Calculated properties

bare W(110) slab, C atom (bonded to H, 2 C and Ru; C-C 1.41 to 1.43 Å, C-Ru 2.32 Å; one of 2 alike) of intact adsorbed Ru(EtCp)2, coverage 0.88 per nm² by RPBE ΔSCF on r2SCAN+rVV10 geometries (remark: its lab check passed, but had no case like this; partly dissociated, with a bond stretched by over 18%) -> core-level C 1s binding energy (from the Fermi level, calibrated to one measured line) 284.54 eV